Within DFT (r2SCAN), the (Ti<sub>Zr</sub> + Y<sub>Zr</sub>) complex in baddeleyite (ZrO<sub>2</sub>) (net charge -1 e) is found to have a Bader charge on a single Zr atom at 3.1 Å from the defect centre of 2.66 e, a ⟨q<sub>Bader</sub>⟩ over 2 O atoms at 3.2 Å from the defect centre of -1.33 e, a Bader charge on a single O atom at 3.6 Å from the defect centre of -1.33 e, a Bader charge on a single O atom at 3.8 Å from the defect centre of -1.37 e, a Bader charge on a single O atom at 4.1 Å from the defect centre of -1.34 e and a Bader charge on a single O atom at 4.2 Å from the defect centre of -1.37 e.